DFT results

According to GGA-PBE, cubic ReO3 (Pm-3m) (+2% uniaxial strain along [001]) has a mean Fermi velocity ⟨vF⟩ of 8.369 10⁵ m/s, an E_strained − E_unstrained of 9.721 meV/atom and a σ_uniaxial (tensile > 0) of 11.19 GPa.